When S substituting for Se (next to 1 Mg and 3 Sc) in MgYSc4Se8 (R3m) (1 in 16) is calculated with PBEsol, the energy of substitution is -0.39 eV.
We ran PBEsol on Co on the Rh site (site 1 of 3) in Sr2LaRh4Sb3 (C222, No. 21) (on 1 of 12 sublattice sites) and found that its lattice parameter a is 6.417 angstrom, its lattice constant b is 6.427 angstrom, its lattice constant c is 10.93 angstrom, its ⟨d⟩ from the doped site to its 4 NNs is 2.555 angstrom and its per-atom volume change ΔV/V0 is -0.458 %.
When the (11-20) surface plane of CsClF6 (R-3, No. 148) (film 15.8 angstroms in thickness) is calculated with r2SCAN, the ionization potential (IP) is 8.11 eV.
When CeAgPb (P6_3mc, No. 186) is calculated with HSE12s, the electronic DOS in a window of about ±0.2 eV centered on the Fermi energy is 0.129 states/eV per atom, the degree of spin polarisation around EF is 37.81 % and the maximum spin magnetic moment on a single atom is 1.018 μB.